SrTaCu2As3 (space group C2); r2SCAN+rVV10; energy of formation -0.5 eV per atom
ZnP (space group P42/mnm), no spin; r2SCAN+rVV10; energy of formation -0.3 eV per atom
YNi2F7 (space group Pnma); r2SCAN+U; energy of formation -3.1 eV per atom
BaNi2Fe2N4 (space group P-1); r2SCAN meta-GGA; energy of formation -0.2 eV per atom